First-principles data

Cd3Se2Te2Zn in No. 6, point defect S_Se (next to 3 Cd and 1 Zn), site fraction 1/8 by SevenNet-0 (machine-learned potential) => substitution energy 0.04 eV
4Hb-TaSe2 in P63/mmc by HSE12s => D(E) averaged from about 0.4 eV below to about 0.4 eV above EF 0.467 states/eV per atom
Pt2SrZn4 in No. 136, neutral point defect V_Pt, 28-atom supercell, referenced to the pure elements by DFT-PBEsol => formation energy E_f 1.79 eV
Cu2ZnSnO4 in Pmm2, Ga substituting for Zn, 1 in 4 by HSE06+D3(BJ) (remark: doubtful: it includes the strain energy of another functional's geometry) => substitution energy 0.20 eV
AlMnPtTi(110) slab in No. 216, 8.5 Å thin film by r²SCAN+rVV10 => electron affinity (EA) 4.52 eV
Ca2Hf3O8 in C2/m by DFT-r2SCAN => min. internuclear distance 2.023 Å
Gd2S3-type O3Sc2(100) slab, 11.2 Å thin film by DFT-r2SCAN => valence band maximum below the vacuum level 6.91 eV
Al2La3Sn2(100) slab in No. 71, 6.6 Å thin film by DFT-HSE06 => D(E) averaged from about 0.2 eV below to about 0.2 eV above EF 0.727 states/eV per atom
GeLa4Ru4Si2Sn in No. 107 by DFT-PBEsol => isotropic aggregate VP 4.071 km s⁻¹, S-wave velocity of the polycrystalline material 2.193 km s⁻¹, Debye temperature (elastic) 260.8 K
Rb2AgPS4 in P-1 by DFT-HSE06 => E_f -0.85 eV atom⁻¹
CdPt10SbSi2 in No. 139 by rMS-RPBEl => volume 15.7 Å3/atom
CdSb2Si in No. 122 by DFT (LDA) (remark: doubtful: the gap is so narrow that the bands may be inverted) => hole conductivity effective mass (directional harmonic mean) 0.046 mₑ
BiCu3O4 in No. 223, neutral point defect V_Bi, 32-atom host supercell by DFT-r2SCAN => D(E) averaged from about 0.4 eV below to about 0.4 eV above EF 0.498 states/eV per atom
FI2La in No. 194 by SevenNet-0+D3(BJ) (machine-learned potential) => C44 5.02 GPa, Poisson's ratio (Hill) 0.303
ReS5SeTa2 in No. 8, neutral point defect V_Ta, 36-atom host supercell by rVV10 => D(E) averaged from about 0.4 eV below to about 0.4 eV above EF 0.490 states/eV per atom
Mo5Ti2V in No. 139 by vdW-DF2 => D(E) averaged from about 0.4 eV below to about 0.4 eV above EF 1.026 states/eV per atom
Mo2S6Sn in No. 156, neutral point defect Sn_S (site 4 of 6), 36-atom supercell, referenced to the pure elements by PET-OMAD-S (machine-learned potential) (remark: doubtful: it includes the strain energy of another functional's geometry) => formation energy E_f 2.23 eV
Sr2Bi2O5 in Pnma, Ti substituting for Bi (site 2 of 2), 1 in 8 by HSE03 (remark: doubtful) => calculated maximum gap around the Fermi energy 1.417 eV
Fe2Pd2NiPt5 in P1 by DFT-PBEsol => net magnetization 0.90 μ_B/atom
BaCuSe3Y in No. 63, point defect Sr_Ba, site fraction 1/6 by DFT-HSE06 => calculated maximum gap around the Fermi energy 1.853 eV, calculated E_gap (HOMO-LUMO) 1.853 eV
O3SnSr in No. 74, point defect Hf_Sr, site fraction 1/8 by DFT-HSE06 => calculated maximum gap around the Fermi energy 2.752 eV, calculated E_gap (HOMO-LUMO) 0.000 eV [measured: undoped O3SnSr (Pnma): band gap = 4.0 eV (approximate value)]
K2HSBr in P21/m by DFT-PBEsol (remark: without LO-TO splitting) => top zone-centre optical mode 2562 cm-1
AlAs3Ga4N2(11-20) slab in No. 160, 5.5 Å thin film by BEEF-vdW (remark: doubtful: it includes the strain energy of another functional's geometry) => surface energy γ 0.33 J/m²
AuNb2Ta3 in No. 123, neutral point defect Nb_Ta (next to 4 Au, 4 Nb and 6 Ta), 24-atom host supercell by DFT-r2SCAN => D(E) averaged from about 0.4 eV below to about 0.4 eV above EF 0.934 states/eV per atom
Rb4SSe in R-3m, (11-20) surface, 8.3 Å film by DFT-PBEsol => valence band maximum below the vacuum level 3.40 eV
CoFeNi in No. 62 by DFT-r2SCAN => lowest optical phonon frequency at Γ (imaginary shown as negative) -134.1 cm-1
Al2Ga3InN6 in No. 25 by DFT-PBEsol => K0 181 GPa
ordered W0.4Mo0.6 in No. 139 by PET-OMat-S (machine-learned potential) => volume 15.9 Å3/atom
Ti5MnIr6 in P2/m, Ta substituting for Ti (next to 8 Ir and 4 Ti), 1 in 10 by MS-B86bl (remark: not the ground state) => D(E) averaged from about 0.4 eV below to about 0.4 eV above EF 0.653 states/eV per atom, spin polarization near the Fermi level -8.10 %, net spin magnetic moment per cell 8.411 μ_B, highest spin magnetic moment among all atomic sites 3.794 μ_B
Cr2PdTe6 in No. 162 by rVV10 => E_f -0.17 eV atom⁻¹
C6Si3Ta2Ti in No. 156, neutral point defect V_Si (site 1 of 3), 36-atom host supercell by PBEsol+DMFT => maximum dynamically screened moment of a d shell in the paramagnetic state 0.088 μ_B, largest instantaneous d-shell moment m_inst 1.470 μ_B
V3Mo3Sb2 in R32, (10-10) surface, 10.1 Å film by DFT-PBEsol => D(E) averaged from about 0.2 eV below to about 0.2 eV above EF 0.872 states/eV per atom